Simulation summary

Calculations on Ag$_{3}$HfInO$_{5}$ (C2/m) with r²SCAN yield a density of 7.75 g/cm3, an energy relative to competing phases of 59 meV atom⁻¹ and an E$_{coh}$ of 4.78 eV atom⁻¹.
Calculations on Ge2IrO6 (P-421m) with r²SCAN yield a theoretical lowest direct bandgap of 0.50 eV.
With r2SCAN+rVV10, we obtain for O$_{5}$SiSn$_{3}$ (P2$_{1}$) a net spin moment of 0.00 μ_B/atom.
Calculations on Mo$_{3}$O$_{12}$Rh (P1) with r2SCAN+U yield a bulk modulus B$_{0}$ of 36 GPa.
With r2SCAN+U, we obtain for CuLiO$_{2}$ (R$\bar{3}$m) a theoretical lowest direct bandgap of 1.46 eV.
Calculations on F$_{7}$FeSe (P2$_{1}$) with r2SCAN+U+rVV10 yield an atomic volume of 14.0 Å³/atom.
With r²SCAN, we obtain for Co$_{2}$Ge$_{3}$Pd$_{3}$ (P6$_{3}$/mcm) a net spin moment of 0.18 μ_B/atom.
With r²SCAN, we obtain for Ba2ZnUO6 (Fm-3m) a shear modulus of 50 GPa and a Young's modulus of 133 GPa.
Calculations on In5Ge3 (I4/mcm) with r²SCAN yield a density of 6.75 g/cm3, an energy relative to competing phases of 176 meV atom⁻¹, an E$_{coh}$ of 2.78 eV atom⁻¹ and a N(E$_{F}$) of 0.39 per eV per atom.
With r²SCAN, we obtain for B$_{2}$NiOs$_{4}$Sc$_{2}$W (P4/mbm) a formation energy of -0.53 eV atom⁻¹.
With r²SCAN, we obtain for BaCuNbS$_{4}$ (I$\bar{4}$) a net spin moment of 0.00 μ_B/atom.
Calculations on Cu3Si3B2 (P1) (no spin) with r²SCAN yield a formation energy of 0.06 eV atom⁻¹.